Relaxed structures from a DFT study of these cases, among others:
- the reaction O(surface) + 2 HCl(g) → 2 Cl(surface) + H2O(g) on initially bare monoclinic ZrO2(-111), after replacing 0.8 O per nm² by 2 Cl each
- the reaction O(surface) + Cl2(g) → 2 Cl(surface) + 1/2 O2(g) on initially bare monoclinic ZrO2(-111), after replacing 0.8 O per nm² by 2 Cl each
- the reaction O(surface) + 2 HCl(g) → 2 Cl(surface) + H2O(g) on initially bare monoclinic ZrO2(-111), after replacing 1.5 O per nm² by 2 Cl each
- the reaction O(surface) + Cl2(g) → 2 Cl(surface) + 1/2 O2(g) on initially bare monoclinic ZrO2(-111), after replacing 1.5 O per nm² by 2 Cl each
- the removal of one surface atom as ZrCl4(g) on initially bare monoclinic ZrO2(-111), after replacing 1.5 O per nm² by 2 Cl each
- the reaction O(surface) + 2 HCl(g) → 2 Cl(surface) + H2O(g) on initially bare monoclinic ZrO2(-111), after replacing 3.0 O per nm² by 2 Cl each
- the reaction O(surface) + Cl2(g) → 2 Cl(surface) + 1/2 O2(g) on initially bare monoclinic ZrO2(-111), after replacing 3.0 O per nm² by 2 Cl each
- the removal of one surface atom as ZrCl4(g) on initially bare monoclinic ZrO2(-111), after replacing 3.0 O per nm² by 2 Cl each

They can include metastable forms and reference structures, such as a clean host or a free molecule. Learned potentials proposed many of the starting structures, and made any amorphous part.

The surface at one coverage (Cl2O71Zr36), relaxed in r2SCAN+rVV10 with the first 36 atoms held:
109
Lattice="11.9703 0 0 -4.9808 11.1149 0 0 0 28" pbc="T T F"
O 8.003 3.232 2
O 2.352 6.937 2
O -3.298 10.642 2
O 10.682 0.442 2.446
O 5.031 4.147 2.446
O -0.619 7.852 2.446
O 4.436 0.532 2.537
O -1.214 4.237 2.537
O 5.106 7.942 2.537
O 8.232 0.659 2.926
Zr 9.528 2.347 2.899
O 2.582 4.364 2.926
Zr 3.877 6.052 2.899
O -3.069 8.069 2.926
Zr -1.773 9.757 2.899
O 1.8 2.027 3.142
O 8.12 5.732 3.142
O 2.47 9.437 3.142
Zr 3.832 2.599 3.155
Zr -1.819 6.304 3.155
Zr 4.501 10.009 3.155
Zr 6.307 0.128 3.431
Zr 0.589 0.353 3.428
Zr 0.657 3.833 3.431
Zr 6.909 4.058 3.428
Zr 6.976 7.538 3.431
Zr 1.258 7.763 3.428
O 5.876 2.143 3.948
O 0.226 5.848 3.948
O 6.546 9.553 3.948
O -0.562 2.257 4.149
O 5.758 5.962 4.149
O 0.108 9.667 4.149
O 8.593 3.098 4.498
O 2.943 6.803 4.498
O -2.708 10.508 4.498
O 3.774 2.974 5.139
O -1.874 6.675 5.128
O 4.444 10.356 5.137
O 6.695 0.221 5.507
O 1.049 3.916 5.514
O 7.359 7.62 5.517
O 0.25 0.312 5.734
O 6.566 4.024 5.738
O 0.904 7.714 5.737
Zr 5.534 2.079 6.043
Zr 6.213 9.482 6.046
Zr -0.096 5.771 6.056
O 4.248 0.476 6.173
O -1.397 4.17 6.165
Zr -0.274 2.295 6.288
Zr 6.026 6.015 6.333
O 4.929 7.881 6.251
Zr 0.404 9.707 6.298
Zr 8.628 3.593 6.479
Zr 2.943 7.309 6.519
Zr -2.675 11.034 6.517
O 9.739 1.726 6.595
O 4.096 5.438 6.611
O -1.542 9.134 6.64
Zr -2.839 7.555 6.732
Zr 8.441 0.126 6.753
Zr 2.791 3.853 6.781
O 1.787 1.9 7.08
O 8.094 5.591 7.077
O 2.456 9.304 7.058
O 7.302 1.995 7.287
O 1.657 5.692 7.294
O -3.996 9.399 7.286
O -1.162 6.568 7.637
O 5.254 10.389 7.646
O 4.566 2.946 7.661
O -0.241 2.822 8.308
O 0.462 10.334 8.288
O 6.107 6.485 8.434
O 8.937 3.664 8.616
O 3.303 7.36 8.654
O -2.392 11.057 8.652
O 8.119 0.071 8.843
O -3.188 7.453 8.847
O 2.446 3.78 8.883
Zr 7.883 5.46 9.227
O 0.808 7.637 9.228
Zr 1.465 1.852 9.373
Zr 7.703 2.068 9.367
Zr 2.076 9.257 9.398
Zr -3.623 9.467 9.367
Zr 2.056 5.803 9.477
Zr 4.552 3.313 9.634
Zr -1.123 7.046 9.603
Zr 5.209 10.752 9.617
O 0.248 0.164 9.678
O 6.615 3.902 9.661
O 6.425 8.903 9.846
O 5.811 1.549 9.928
Zr -1.143 3.571 9.919
O 0.132 5.305 9.935
Zr 4.969 7.327 9.911
Zr -0.519 10.994 9.889
O 4.111 5.288 10.066
O 9.583 1.696 10.243
O -1.738 9.071 10.232
O 3.333 1.755 10.341
O -2.328 5.44 10.317
O 4.018 9.245 10.277
O 0.37 2.685 10.805
O 0.96 10.039 10.803
Cl 6.801 6.389 11.492
Cl 2.56 7.092 11.65

The surface at one coverage (Cl4O70Zr36), relaxed in r2SCAN+rVV10 with the first 36 atoms held:
110
Lattice="11.9703 0 0 -4.9808 11.1149 0 0 0 28" pbc="T T F"
O 8.003 3.232 2
O 2.352 6.937 2
O -3.298 10.642 2
O 10.682 0.442 2.446
O 5.031 4.147 2.446
O -0.619 7.852 2.446
O 4.436 0.532 2.537
O -1.214 4.237 2.537
O 5.106 7.942 2.537
O 8.232 0.659 2.926
Zr 9.528 2.347 2.899
O 2.582 4.364 2.926
Zr 3.877 6.052 2.899
O -3.069 8.069 2.926
Zr -1.773 9.757 2.899
O 1.8 2.027 3.142
O 8.12 5.732 3.142
O 2.47 9.437 3.142
Zr 3.832 2.599 3.155
Zr -1.819 6.304 3.155
Zr 4.501 10.009 3.155
Zr 6.307 0.128 3.431
Zr 0.589 0.353 3.428
Zr 0.657 3.833 3.431
Zr 6.909 4.058 3.428
Zr 6.976 7.538 3.431
Zr 1.258 7.763 3.428
O 5.876 2.143 3.948
O 0.226 5.848 3.948
O 6.546 9.553 3.948
O -0.562 2.257 4.149
O 5.758 5.962 4.149
O 0.108 9.667 4.149
O 8.593 3.098 4.498
O 2.943 6.803 4.498
O -2.708 10.508 4.498
O 3.773 2.979 5.132
O -1.878 6.658 5.124
O 4.44 10.37 5.136
O 6.701 0.218 5.51
O 1.044 3.91 5.519
O 7.36 7.622 5.512
O 0.254 0.328 5.734
O 6.56 4.022 5.737
O 0.909 7.718 5.735
Zr 6.205 9.492 6.035
O 4.253 0.47 6.149
Zr 5.55 2.075 6.05
Zr -0.093 5.771 6.053
O -1.391 4.164 6.22
O 4.928 7.881 6.23
Zr -0.29 2.315 6.333
Zr 6.033 6.02 6.332
Zr 0.411 9.711 6.297
Zr 8.604 3.578 6.487
Zr 2.948 7.317 6.52
Zr -2.668 11.018 6.479
O 9.745 1.733 6.598
O 4.108 5.435 6.623
O -1.544 9.139 6.622
Zr -2.843 7.558 6.721
Zr 8.43 0.144 6.783
Zr 2.802 3.868 6.761
O 1.784 1.893 7.086
O 8.096 5.59 7.076
O 2.463 9.307 7.064
O 7.313 1.999 7.294
O 1.664 5.692 7.287
O -3.993 9.415 7.273
O 4.508 2.886 7.637
O -1.146 6.601 7.612
O 5.252 10.386 7.63
O 0.467 10.334 8.287
O -0.198 2.807 8.434
O 6.121 6.555 8.414
O 8.976 3.679 8.631
O 3.307 7.355 8.645
O -2.358 11.076 8.612
O -3.184 7.474 8.817
O 8.093 0.075 8.87
O 2.446 3.762 8.878
Zr 1.579 1.764 9.233
Zr 7.848 5.477 9.224
O 0.833 7.624 9.227
O 6.543 3.923 9.314
Zr 2.109 9.255 9.393
Zr -3.603 9.465 9.355
Zr 7.737 2.082 9.486
Zr 2.047 5.789 9.473
Zr 4.563 3.327 9.596
Zr -1.103 7.077 9.568
Zr 5.257 10.738 9.592
O 0.321 0.183 9.677
Zr -1.32 3.634 9.932
O 0.12 5.255 9.904
Zr 4.97 7.335 9.907
O 6.474 8.903 9.874
Zr -0.476 10.995 9.901
O 5.826 1.578 9.969
O 9.805 1.59 9.981
O 4.112 5.288 10.04
O -2.306 5.525 10.235
O -1.718 9.091 10.21
O 3.338 1.73 10.312
O 4.039 9.229 10.263
O 0.989 10.036 10.803
Cl 0.495 2.682 11.493
Cl 6.761 6.34 11.467
Cl 2.561 7.074 11.642
Cl 8.395 3.274 11.69

The surface at one coverage (Cl8O68Zr36), relaxed in r2SCAN+rVV10 with the first 36 atoms held:
112
Lattice="11.9703 0 0 -4.9808 11.1149 0 0 0 28" pbc="T T F"
O 8.003 3.232 2
O 2.352 6.937 2
O -3.298 10.642 2
O 10.682 0.442 2.446
O 5.031 4.147 2.446
O -0.619 7.852 2.446
O 4.436 0.532 2.537
O -1.214 4.237 2.537
O 5.106 7.942 2.537
O 8.232 0.659 2.926
Zr 9.528 2.347 2.899
O 2.582 4.364 2.926
Zr 3.877 6.052 2.899
O -3.069 8.069 2.926
Zr -1.773 9.757 2.899
O 1.8 2.027 3.142
O 8.12 5.732 3.142
O 2.47 9.437 3.142
Zr 3.832 2.599 3.155
Zr -1.819 6.304 3.155
Zr 4.501 10.009 3.155
Zr 6.307 0.128 3.431
Zr 0.589 0.353 3.428
Zr 0.657 3.833 3.431
Zr 6.909 4.058 3.428
Zr 6.976 7.538 3.431
Zr 1.258 7.763 3.428
O 5.876 2.143 3.948
O 0.226 5.848 3.948
O 6.546 9.553 3.948
O -0.562 2.257 4.149
O 5.758 5.962 4.149
O 0.108 9.667 4.149
O 8.593 3.098 4.498
O 2.943 6.803 4.498
O -2.708 10.508 4.498
O 3.75 2.963 5.116
O -1.887 6.657 5.141
O 4.448 10.364 5.131
O 6.69 0.189 5.513
O 1.023 3.914 5.515
O 7.383 7.607 5.53
O 0.248 0.308 5.732
O 6.572 4.03 5.732
O 0.927 7.741 5.743
Zr 6.241 9.457 6.038
Zr 5.525 2.082 6.057
Zr -0.129 5.8 6.087
O 4.255 0.469 6.238
O 4.937 7.873 6.193
Zr -0.271 2.306 6.299
O -1.39 4.152 6.283
Zr 6.046 6.012 6.326
Zr 0.396 9.722 6.326
Zr 8.611 3.546 6.505
Zr 2.967 7.297 6.472
Zr -2.696 10.994 6.472
O 9.77 1.704 6.573
O 4.101 5.457 6.572
O -1.558 9.155 6.568
Zr 8.457 0.155 6.746
Zr 2.79 3.886 6.741
Zr -2.803 7.557 6.811
O 1.764 1.898 7.074
O 8.138 5.556 7.102
O 2.497 9.311 7.095
O 7.317 1.975 7.221
O 1.673 5.714 7.283
O -3.982 9.407 7.314
O 4.473 2.986 7.569
O 5.219 10.294 7.618
O -1.129 6.63 7.652
O -0.252 2.732 8.428
O 6.113 6.575 8.393
O 0.482 10.136 8.379
O 2.582 0.004 8.609
O 3.306 7.364 8.613
O 8.963 3.47 8.723
O 8.234 0.171 8.886
O 2.408 3.758 8.864
O -3.237 7.448 8.93
O 6.51 3.92 9.093
Zr 1.546 1.773 9.225
Zr 7.839 5.462 9.181
Zr 2.165 9.152 9.214
O 5.616 1.391 9.283
Zr 7.446 2.058 9.448
O 0.908 7.604 9.398
O 0.189 0.219 9.46
Zr 2.084 5.795 9.464
Zr -3.586 9.479 9.477
Zr 4.534 3.331 9.576
Zr 5.273 10.605 9.565
O 0.139 5.213 9.761
Zr -1.103 7.078 9.801
O -1.524 9.068 9.766
Zr -1.195 3.748 9.865
O 4.138 5.291 9.907
Zr 4.974 7.284 9.928
O 6.439 8.905 9.9
Zr -0.704 11.019 9.865
O -2.37 5.381 10.222
O 4.002 9.163 10.228
O 3.343 1.783 10.267
Cl 9.532 1.618 11.117
Cl 6.777 6.269 11.432
Cl 1.175 10.213 11.393
Cl 0.566 2.775 11.451
Cl 6.325 2.78 11.698
Cl 2.795 6.917 11.685
Cl -2.868 10.577 11.686
Cl -0.868 7.181 12.199

The surface at one coverage (Cl14O65Zr36), relaxed in r2SCAN+rVV10 with the first 36 atoms held:
115
Lattice="11.9703 0 0 -4.9808 11.1149 0 0 0 28" pbc="T T F"
O 8.003 3.232 2
O 2.352 6.937 2
O -3.298 10.642 2
O 10.682 0.442 2.446
O 5.031 4.147 2.446
O -0.619 7.852 2.446
O 4.436 0.532 2.537
O -1.214 4.237 2.537
O 5.106 7.942 2.537
O 8.232 0.659 2.926
Zr 9.528 2.347 2.899
O 2.582 4.364 2.926
Zr 3.877 6.052 2.899
O -3.069 8.069 2.926
Zr -1.773 9.757 2.899
O 1.8 2.027 3.142
O 8.12 5.732 3.142
O 2.47 9.437 3.142
Zr 3.832 2.599 3.155
Zr -1.819 6.304 3.155
Zr 4.501 10.009 3.155
Zr 6.307 0.128 3.431
Zr 0.589 0.353 3.428
Zr 0.657 3.833 3.431
Zr 6.909 4.058 3.428
Zr 6.976 7.538 3.431
Zr 1.258 7.763 3.428
O 5.876 2.143 3.948
O 0.226 5.848 3.948
O 6.546 9.553 3.948
O -0.562 2.257 4.149
O 5.758 5.962 4.149
O 0.108 9.667 4.149
O 8.593 3.098 4.498
O 2.943 6.803 4.498
O -2.708 10.508 4.498
O 3.739 2.933 5.15
O -1.856 6.701 5.146
O 4.446 10.379 5.109
O 6.669 0.214 5.507
O 1.057 3.903 5.529
O 7.368 7.608 5.502
O 0.255 0.323 5.711
O 6.566 4.029 5.74
O 0.916 7.72 5.761
Zr 6.236 9.466 6.039
Zr 5.509 2.085 6.065
O -1.4 4.183 6.118
Zr -0.101 5.777 6.081
Zr -0.281 2.297 6.229
O 4.933 7.879 6.227
O 4.243 0.459 6.285
Zr 6.035 6.016 6.299
Zr 0.401 9.73 6.339
Zr 8.615 3.628 6.494
O 4.078 5.437 6.547
Zr 2.955 7.285 6.473
Zr -2.699 10.968 6.532
O 9.758 1.768 6.594
O -1.524 9.129 6.64
Zr 8.459 0.179 6.706
Zr 2.825 3.842 6.828
Zr -2.841 7.556 6.775
O 8.123 5.636 7.034
O 2.485 9.327 7.035
O 1.706 1.871 7.161
O -3.974 9.378 7.244
O 7.283 1.979 7.257
O 1.674 5.677 7.335
O 5.231 10.409 7.545
O 4.558 2.972 7.662
O -1.109 6.574 7.711
O 6.122 6.396 8.373
O 0.51 10.2 8.426
O 8.703 3.712 8.591
O 3.314 7.422 8.581
Cl -0.48 3.124 8.715
O -2.38 10.97 8.72
O 8.223 0.131 8.812
O -3.162 7.426 8.922
O 2.415 3.747 8.96
Zr 7.754 5.453 9.191
Zr 2.224 9.189 9.188
Zr 1.566 1.72 9.34
O 0.915 7.577 9.306
Zr 7.613 2.109 9.365
O 0.218 0.183 9.462
Zr 2.218 5.793 9.477
O 6.362 8.85 9.464
Zr 5.27 10.647 9.525
Zr -3.625 9.42 9.569
O 4.173 5.348 9.725
Zr -1.045 7.156 9.667
O 5.794 1.473 9.807
Zr 4.554 3.332 9.764
O 6.554 3.889 9.788
Zr 4.989 7.353 9.904
Zr -0.587 11.017 10.009
O 3.379 1.683 10.135
O -1.498 9.016 10.131
O 4.041 9.224 10.213
Cl 9.471 5.5 11.045
Cl 9.421 1.531 11.075
Cl 0.383 5.388 11.072
Cl 1.365 9.998 11.387
Cl 6.577 6.412 11.493
Cl 0.935 2.207 11.728
Cl 3.056 7 11.653
Cl -4.008 9.556 11.92
Cl 4.371 3.554 12.282
Cl 3.758 0.121 12.53
Zr 2.691 2.144 13.839
Cl 1.733 4.219 14.384
Cl 1.156 0.682 14.82
Cl 4.408 2.032 15.411

The surface at one coverage (Cl18O63Zr36), relaxed in r2SCAN+rVV10 with the first 36 atoms held:
117
Lattice="11.9703 0 0 -4.9808 11.1149 0 0 0 28" pbc="T T F"
O 8.003 3.232 2
O 2.352 6.937 2
O -3.298 10.642 2
O 10.682 0.442 2.446
O 5.031 4.147 2.446
O -0.619 7.852 2.446
O 4.436 0.532 2.537
O -1.214 4.237 2.537
O 5.106 7.942 2.537
O 8.232 0.659 2.926
Zr 9.528 2.347 2.899
O 2.582 4.364 2.926
Zr 3.877 6.052 2.899
O -3.069 8.069 2.926
Zr -1.773 9.757 2.899
O 1.8 2.027 3.142
O 8.12 5.732 3.142
O 2.47 9.437 3.142
Zr 3.832 2.599 3.155
Zr -1.819 6.304 3.155
Zr 4.501 10.009 3.155
Zr 6.307 0.128 3.431
Zr 0.589 0.353 3.428
Zr 0.657 3.833 3.431
Zr 6.909 4.058 3.428
Zr 6.976 7.538 3.431
Zr 1.258 7.763 3.428
O 5.876 2.143 3.948
O 0.226 5.848 3.948
O 6.546 9.553 3.948
O -0.562 2.257 4.149
O 5.758 5.962 4.149
O 0.108 9.667 4.149
O 8.593 3.098 4.498
O 2.943 6.803 4.498
O -2.708 10.508 4.498
O 3.771 2.965 5.118
O 4.43 10.419 5.09
O -1.885 6.639 5.151
O 6.662 0.211 5.53
O 1.037 3.922 5.505
O 7.396 7.564 5.521
O 6.575 4.037 5.702
O 0.913 7.734 5.738
O 0.268 0.333 5.765
Zr 5.561 2.062 6.067
Zr -0.091 5.789 6.052
O 4.92 7.841 6.066
Zr 6.146 9.507 6.099
Zr 6.042 6.001 6.228
O 4.24 0.468 6.313
Zr -0.272 2.328 6.321
O -1.384 4.195 6.289
Zr 0.412 9.727 6.325
Zr 8.618 3.565 6.507
Zr 2.976 7.354 6.491
Zr -2.704 10.974 6.476
O 9.798 1.765 6.623
O 4.121 5.487 6.641
O -1.588 9.142 6.572
Zr 2.839 3.899 6.722
Zr 8.531 0.126 6.828
Zr -2.834 7.541 6.752
O 2.459 9.336 7.04
O 1.803 1.923 7.085
O 7.352 2.042 7.239
O 8.068 5.561 7.167
O 1.639 5.681 7.282
O -3.996 9.36 7.327
O 5.103 10.223 7.545
O 4.523 3.021 7.559
O -1.036 6.71 7.677
O 0.397 9.974 8.418
O -0.183 2.876 8.468
O 3.09 7.399 8.577
O -2.505 11.067 8.688
O 8.977 3.528 8.785
Cl 5.963 6.982 8.753
O 7.944 0.106 8.874
O 2.558 3.844 8.871
O -3.16 7.419 8.89
O 5.582 1.395 9.18
Zr 1.589 1.882 9.179
O 6.499 3.957 9.208
Zr 2.297 9.216 9.249
Zr 7.911 5.403 9.305
Zr 2.001 5.888 9.388
Zr -3.532 9.362 9.407
Zr 7.498 1.984 9.455
Cl 11.738 0.141 9.631
Zr 4.586 3.248 9.6
Zr -1.055 7.082 9.666
O 0.931 7.638 9.825
Zr -0.641 11.01 9.84
O 0.147 5.262 9.871
Zr -1.212 3.711 10.008
O -1.635 9.079 10.023
O 3.346 1.753 10.187
O -2.248 5.472 10.208
Cl 4 9.033 10.942
Cl 3.797 5.298 11.079
Cl 9.363 1.827 11.177
Cl 0.749 2.701 11.406
Cl 1.085 10.242 11.427
Cl 7.31 8.802 11.546
Cl 6.071 2.543 11.683
Cl 7.295 5.595 11.807
Cl -2.118 11.063 12.276
Cl -1.788 7.552 12.722
Cl -1.403 4.281 12.871
Zr -3.31 9.5 13.735
Zr 8.848 5.561 13.982
Cl 6.948 10.986 14.258
Cl 7.332 7.531 14.629
Cl 7.424 3.911 14.783
Cl -1.901 9.694 15.565
Cl -1.836 5.926 15.889
